## monoclinic InTiVF$_6$ (space group C2/c, #15)
r²SCAN+U results
antiferromagnetic ordering temperature: 5.1 K
magnetic transition temperature from mean-field theory (MFT): 14 K
Curie-Weiss temperature θ$_{CW}$: 0.057 K

## triclinic Tl$_2$U$_3$TaO$_{12}$ (space group P$\bar{1}$, #2)
r²SCAN+U results
per-atom electron population of the occupied U(5f) states: 2.4
centre of gravity of the occupied U 5f states with respect to the top of the valence band: -2.44 eV
per-atom electron population of the occupied Ta(5d) states: 2.2
centre of gravity of the occupied Ta 5d states with respect to the top of the valence band: -4.45 eV
per-atom electron population of the occupied O(2p) states: 4.6
centre of gravity of the occupied O 2p states with respect to the top of the valence band: -2.94 eV